DFT results

- FrRbCuAgTe₂ (space group C2/m, monoclinic): PBEsol average electron effective mass 0.06 m_e
- sodium lanthanum selenide NaLaSe₂ (space group R-3m, rhombohedral): MS2 average electron effective mass 0.58 m_e
- Na2BaSnCl6 (space group R3): PBEsol average electron effective mass 1.32 m_e
- Na₂GeBr₄ (space group Cmmm, orthorhombic): rev-vdW-DF2 average electron effective mass 0.54 m_e
- rock-salt strontium oxide (space group Fm-3m, cubic), at a pressure of 12 GPa: r2SCAN average electron effective mass 0.48 m_e [experimental value: SrO (Fm-3m) at ambient pressure: electron mass = 0.77 m_e (polaron, Hall mobility)]
- barium lanthanum selenide BaLa₂Se₄ (space group Fd-3m, cubic): mTASK average electron effective mass 0.87 m_e
- Mg2PH (space group R-3m): SCAN average electron effective mass 0.42 m_e
- Ge2BiInTe5 (space group Cm): vdW-DF2 (remark: doubtful) average electron effective mass 0.16 m_e